Calculated properties

- Mg8Pd2Cu [C2/m, no. 12]: r2SCAN volume 18.6 Å³/atom
- Rh6SiB3 [P21/m]: r2SCAN volume 11.9 Å³/atom
- Ca2Co3Ir2B4 [Fmmm, no. 69]: r2SCAN volume 12.2 Å³/atom
- Nb5Si4 [P41212, no. 92]: r2SCAN volume 15.8 Å³/atom